{"formula": "SiO2 on (001) silicon (model 2)", "case": "regular Si-Si bond with added H (charge +1; 1.9 Å into the Si from the interface; nearest its centre are H at 0.3 Å, Si at 1.6 Å and Si at 1.6 Å) in a stack", "xc": "PBEsol on HSE06 geometries", "remark": "atoms' shifts narrowly missed their lab check; one small model of the interface", "initial-state contribution to the defect-induced Si 2p binding-energy shift ΔE_B, averaged over 2 atoms at a distance of 3.3 Å from the defect center [eV]": 0.55, "initial-state contribution to the defect-induced Si 2p binding-energy shift ΔE_B, averaged over 2 atoms at a distance of 3.7 Å from the defect center [eV]": 0.43, "initial-state contribution to the defect-induced O 1s binding-energy shift of an atom 3.9 Å from the defect's center [eV]": 0.39, "initial-state contribution to the defect-induced Si 2p binding-energy shift of an atom 4.1 Å from the defect's center [eV]": 0.37, "initial-state contribution to the defect-induced Si 2p binding-energy shift of an atom 4.2 Å from the defect's center [eV]": 0.39, "initial-state contribution to the defect-induced Si 2p binding-energy shift of an atom 4.4 Å from the defect's center [eV]": 0.28}
{"formula": "SiO2/strained-Si0.75Ge0.25(001) (in-plane lattice constant of Si)", "case": "Si vacancy (charge -1; spin moment 1 μB; 4.8 Å into the Si0.75Ge0.25 from the interface; nearest its centre are Si at 1.8 Å, Ge at 2.0 Å and Si at 2.0 Å) in a stack", "xc": "PBEsol on HSE06 geometries", "remark": "atoms' shifts narrowly missed their lab check; one small model of the interface; the alloy is an ordered stand-in", "initial-state contribution to the defect-induced Si 2p binding-energy shift of an atom 1.8 Å from the defect's center [eV]": 0.41, "initial-state contribution to the defect-induced Ge 2p binding-energy shift of an atom 2.0 Å from the defect's center [eV]": -0.22, "initial-state contribution to the defect-induced Si 2p binding-energy shift of an atom 2.0 Å from the defect's center [eV]": -0.59, "initial-state contribution to the defect-induced Si 2p binding-energy shift of an atom 2.3 Å from the defect's center [eV]": -0.33, "initial-state contribution to the defect-induced Si 2p binding-energy shift of an atom 3.2 Å from the defect's center [eV]": 0.00, "initial-state contribution to the defect-induced Si 2p binding-energy shift of an atom 3.6 Å from the defect's center [eV]": 0.07}
{"formula": "SiO2 on the polar faces of 4H-SiC (model 2)", "case": "Si dangling bond (backed by three C) with added F (charge 0; 0.1 Å into the 4H-SiC from the interface at the Si face (0001) of 4H-SiC; nearest its centre are Si at 0.8 Å, F at 0.8 Å and C at 2.2 Å) in a stack", "xc": "PBEsol on HSE06 geometries", "remark": "atoms' shifts narrowly missed their lab check; one small model of the interface", "initial-state contribution to the defect-induced Si 2p binding-energy shift of an atom 0.8 Å from the defect's center [eV]": 0.72, "defect-induced ΔE_B(C 1s) (initial state, one atom 2.2 Å from the defect center, lower of 2 distinct values there) [eV]": -0.02, "defect-induced chemical shift of the carbon 1s binding energy (initial state, one atom, higher-valued of 2 environments at 2.2 Å from the defect centre) [eV]": 0.04, "initial-state contribution to the defect-induced C 1s binding-energy shift of an atom 2.3 Å from the defect's center [eV]": 0.02, "initial-state contribution to the defect-induced O 1s binding-energy shift of an atom 3.0 Å from the defect's center [eV]": -0.06, "defect-induced ΔE_B(O 1s) (initial state, one atom 3.1 Å from the defect center, lower of 2 distinct values there) [eV]": -0.19}
{"formula": "HfO2/SiO2 on Si(001)", "case": "Si dangling bond (backed by two Si and one O) (charge -1; 0.1 Å into the Si from the Si/SiO2 interface at the channel's lower face; nearest its centre are Si at 0.0 Å, O at 1.7 Å and Si at 2.4 Å) in a stack", "xc": "PBEsol on HSE06 geometries", "remark": "atoms' shifts narrowly missed their lab check; one small model of the interface", "initial-state contribution to the defect-induced Si 2p binding-energy shift of an atom 0.0 Å from the defect's center [eV]": -1.04, "initial-state contribution to the defect-induced O 1s binding-energy shift of an atom 1.7 Å from the defect's center [eV]": -0.68, "initial-state contribution to the defect-induced Si 2p binding-energy shift ΔE_B, averaged over 2 atoms at a distance of 2.4 Å from the defect center [eV]": -0.48, "initial-state contribution to the defect-induced Si 2p binding-energy shift of an atom 3.3 Å from the defect's center [eV]": -0.38, "initial-state contribution to the defect-induced Si 2p binding-energy shift ΔE_B, averaged over 2 atoms at a distance of 3.9 Å from the defect center [eV]": -0.32, "initial-state contribution to the defect-induced O 1s binding-energy shift of an atom 3.9 Å from the defect's center [eV]": 0.00}